r2SCAN+rVV10 run on triclinic C₁₄H₁₆N₂O in P1̄, no. 2 finished: computed E_gap = 2.54 eV